DFT results

[DD-PBE0 on HSE06 geometries] baddeleyite (ZrO₂), N on the O site paired with Al on the Zr site, charge -1, spin 1/2, on the O site with 3 Zr at a mean 2.09 Å, about C1 symmetry, nucleus: Zr with 6 O at 2.05 to 2.31 Å and 1 N at 2.22 Å, 2.22 Å from the atom with the most spin (remark: this charge is never the stable one; the isotropic part is numerically unsure by about 3 MHz; the isotropic part lacks core polarization): ⁹¹Zr Fermi contact term A_iso = 13.2 MHz